Crystal	Symmetry	Functional	Mean distance between the copper site and the 12 closest atoms [Å]
Cu$_{5}$Mn$_{3}$	P2/m	PBEsol	2.556
Ni$_{3}$Ru$_{4}$Cu	P2/m	r2SCAN	2.585